According to rev-vdW-DF2, tmeda adsorbed on Si-terminated NiSi2(111) precovered with 15.6 Ni per nm² (1.15 nm² cell, tmeda: tetramethylethylenediamine) has a shortest N–Ni bond length between adsorbate and surface of 2.08 Å, a max. C-N bond length (adsorbate) of 1.50 Å and a r(C–C) within the adsorbate of 1.53 Å.